Simulation summary

1. a-InGaZnO4 (low density, 5.24 g/cc), Ga atom (neighbours O at 1.83, 1.83 and 1.84 Å; nearest metal Zn at 2.89 Å; 1.68 Å from the defect) with the most spin in its sphere at an O vacancy with one H 2.5 Å away (charge 0; as H on metal; the missing O was bonded to 1 Ga and 2 Zn; the metals nearest to the vacant site are Ga at 1.7 Å, Zn at 1.8 Å, Zn at 2.2 Å, Ga at 3.5 Å and Zn at 3.6 Å): LAK on r2SCAN geometries (remark: a learned potential made the glass; this form is never the stable one in HSE06) s-channel spin population in the atom's projector augmented-wave sphere 0.054 electrons, atomic p spin population (PAW sphere) 0.083 electrons, d-projected spin population within the atomic PAW sphere 0.010 electrons